{"compound": "TaRhPt2", "space_group": "P4/mmm", "method": "r2SCAN", "ε′(633 nm)": 27, "imaginary permittivity ε″ at 633 nm": 34}